β-Si3N4, C at an interstitial site (C_i), charge +2, Cs symmetry, local vibrational mode: the highest of 2, an asymmetric N-C-N stretch by r2SCAN (remark: the structure may be metastable in r2SCAN) → KE(defect C)/KE(mode) 0.56, fraction of the mode's kinetic energy on an N atom 1.39 Å from the defect's C (larger fraction of 2 such atoms) 0.19, fraction of the mode's kinetic energy on an N atom 1.39 Å from the defect's C (smaller fraction of 2 such atoms) 0.17, vibration angle of the defect's C atom with respect to the c-axis 1 deg
Si, In–O complex (In_Si–O_i), charge +1, Cs symmetry, local vibrational mode: the 2nd highest of 2, mainly a stretch of Si-O by r2SCAN (remark: the structure may be metastable in r2SCAN) → fraction of the mode's kinetic energy on a Si atom 1.67 Å from the defect's O atom 0.49, fraction of the mode's kinetic energy on a Si atom 1.63 Å from the defect's O atom 0.33, KE(defect O)/KE(mode) 0.15
4H-SiC (P6_3mc), C–H complex (C_i–H_i), 4H polytype, charge +1, Cs symmetry, local vibrational mode: the highest of 6, mainly a stretch of C-H by r2SCAN → KE(defect H)/KE(mode) 0.93, KE(defect C)/KE(mode) 0.07, vibration angle of the defect's H atom with respect to the c-axis 42 deg
GaN, B–H complex (B_Ga–H_i), charge +1, Cs symmetry, local vibrational mode: the 2nd highest of 13 by r2SCAN → KE(defect B)/KE(mode) 0.63, proportion of the vibrational mode's kinetic energy carried by an N neighbour 1.52 Å away from the B of the defect (greatest share of 3 such neighbours) 0.12, fraction of the mode's kinetic energy on an N atom 1.52 Å from the defect's B (2nd largest fraction among 3 such atoms) 0.10, KE(defect H)/KE(mode) 0.07, mode kinetic energy fraction on N at 1.52 Å from the defect B atom (3rd highest value among 3 such neighbors) 0.02, vibration angle of the defect's B atom with respect to the c-axis 84 deg
monoclinic HfO2 (P2_1/c), Sn–H complex (Sn_Hf–H_i), charge -1, C1 symmetry, local vibrational mode: the highest of 3 by r2SCAN → KE(defect H)/KE(mode) 0.97